Computed values

TlMoF6 (Immm) / r²SCAN+U / cell volume per atom 25.8 Å^3/atom
VOF2·H2O (Cm) / r²SCAN+rVV10 / cell volume per atom 10.8 Å^3/atom